DFT results

monoclinic B5P2AsBi2 [C2, #5] (under 5 GPa pressure) was studied in r2SCAN meta-GGA (remark: without LO-TO splitting), where its highest Γ-point phonon frequency equals 766 cm⁻¹.
Within DFT (PBEsol), cubic NaYRuH6 [F-43m, #216] ((111) biaxial strain, ε = -0.8%) is found to have a lowest zone-center optical phonon frequency (negative if imaginary) of 173.8 cm⁻¹, an orientationally averaged electronic relative permittivity ε_r,∞ of 5.560, a directionally averaged long-wavelength refractive index of 2.358 and an optical birefringence (extraordinary minus ordinary) of -0.003.
rhombohedral SrSb2SnO6 [R3, #146] was studied in r2SCAN meta-GGA (remark: doubtful), where its conduction-band effective mass equals 0.64 m_e.
Within HISS, rhombohedral LuInSe2 [R3m, #160] ((0001) biaxial strain, ε = -1%) is found to have a lowest zone-center optical phonon frequency (negative if imaginary) of 38.75 cm⁻¹.
rhombohedral Pb2Ge3 [R3m, #160] was studied in optB86b-vdW (remark: doubtful: it includes the strain energy of another functional's geometry), where its formation energy per atom equals 0.26 eV atom⁻¹.
Within optB88-vdW, orthorhombic Cu2MnGeS2Te2 [Fmm2, #42] is found to have a total magnetic moment per atom of 0.61 μB/atom.
Within HSE06+D3, orthorhombic H2HgNCl [Pmma, #51] (-0.5% uniaxial strain parallel to [010]) is found to have an average volume per atom of 15.1 Å³/atom.
tetragonal AgInI4 [I-4, #82] was studied in DFT (PBEsol), where its bulk modulus equals 7 GPa.
Within PET-OMAD-S (machine-learned potential), orthorhombic Zn3Ag [Cmmm, #65] is found to have a formation energy per atom of -0.05 eV atom⁻¹. Experimentally, Zn3Ag (P63/mmc) has a formation enthalpy of -21.8 kJ/mol, or -0.0564 eV/atom (298 K).
Within DFT-LDA, monoclinic V3CoIr2 [C2/m, #12] is found to have a calculated band-gap energy of 0.00 eV.
trigonal Tl4Bi [P-3m1, #164] was studied in PET-OMat-S (machine-learned potential), where its stiffness matrix element C44 equals 4.55 GPa and its Poisson's ratio (Voigt–Reuss–Hill average) equals 0.450.
orthorhombic Cs2CdS2 [Ibam, #72] ((010) biaxial strain, ε = +0.8%) was studied in r²SCAN+D3(BJ)-ATM, where its calculated lowest direct band-gap energy E_dir equals 2.795 eV.
Within MS-B86bl, tetragonal Cs2ZnF5 [P4/mmm, #123] is found to have a D(E) averaged from about 0.4 eV below to about 0.4 eV above E_F of 0.607 states/eV per atom.
Within r2SCAN meta-GGA, tetragonal Ti2Au [I4/mmm, #139] is found to have a formation energy per atom of -0.38 eV atom⁻¹.
orthorhombic RbMg3ZnPAs2 [Pmm2, #25] was studied in vdW-DF3-opt1, where its average volume per atom equals 23.6 Å³/atom.
Within r²SCAN+SOC, rhombohedral CaYIrRh3 [R3m, #160] is found to have an average volume per atom of 17.6 Å³/atom.
tetragonal TiMoRh3Co3 [P-4m2, #115] was studied in SevenNet-0 (machine-learned potential), where its average volume per atom equals 13.2 Å³/atom.
tetragonal CdScSe2 [P4/mmm, #123] was studied in DFT (PBEsol), where its formation energy per atom equals -1.03 eV atom⁻¹.
Within DFT (PBEsol), monoclinic Ca2Tl3Al [Cm, #8] is found to have a bulk modulus of 40 GPa.
Within DFT (PBEsol), Hf2MoPd [P4/mmm] is found to have a calculated band-gap energy of 0.00 eV.
Within MACE-MPA-0 (machine-learned potential), tetragonal SrLi2SiTe4 [I-42m, #121] ((001) biaxial strain, ε = +0.8%) (remark: without LO-TO splitting) is found to have a highest Γ-point phonon frequency of 318 cm⁻¹.
hexagonal ordered Na0.5Li0.5O [P63/mmc, #194] was studied in r²SCAN-L, where its reciprocal of the direction-averaged inverse hole effective mass equals 1.612 m_e.
Within HSE06 hybrid DFT, AgRuGa [Pmmm] is found to have a lowest zone-center optical phonon frequency (negative if imaginary) of 66.31 cm⁻¹.
Within r2SCAN meta-GGA, orthorhombic ScSbO4 [Cmmm, #65] (+1.6% [010] uniaxial strain, lateral dimensions fixed) is found to have a total energy per atom referenced to zero strain of 2.629 meV atom⁻¹ and a longitudinal stress in uniaxial tension (+) or compression (−) of 4.780 GPa.
monoclinic TiReSn2S8 [C2/m, #12] (using the ZrReSn2S8 cell parameters) was studied in HSEsol+SOC, where its calculated band-gap energy equals 0.00 eV.
cubic Mo6PtCu [Pm-3, #200] was studied in r2SCAN meta-GGA, where its average volume per atom equals 15.1 Å³/atom.
orthorhombic Al6P5As [C222, #21] (under 2 GPa pressure) was studied in DD-RSH-CAM, where its calculated lowest direct band-gap energy E_dir equals 2.263 eV.
L12 PtPd3 was studied in DFT-LDA (remark: without LO-TO splitting), where its highest Γ-point phonon frequency equals 234 cm⁻¹.
CdLaSn [P63/mmc] was studied in HSE06 hybrid DFT, where its lowest zone-center optical phonon frequency (negative if imaginary) equals 18.11 cm⁻¹.
cubic CdSn [Pm-3m, #221] was studied in r²SCAN+rVV10, where its D(E) averaged from about 0.2 eV below to about 0.2 eV above E_F equals 0.457 states/eV per atom and its Fermi-surface average of v_F equals 13.12 10⁵ m/s.
orthorhombic LaGaOSe2 [Pbcm, #57] was studied in HSE06 hybrid DFT (remark: doubtful), where its reciprocal of the direction-averaged inverse hole effective mass equals 0.474 m_e.
wurtzite GaN [P63mc, #186] ((10-10) biaxial strain, ε = -1%) was studied in DFT (PBEsol), where its lowest zone-center optical phonon frequency (negative if imaginary) equals 134.6 cm⁻¹, its orientationally averaged electronic relative permittivity ε_r,∞ equals 5.782 and its directionally averaged long-wavelength refractive index equals 2.405. In experiments on unstrained GaN (P63mc), the electronic permittivity is 5.35 and the refractive index is 2.5 (298 K).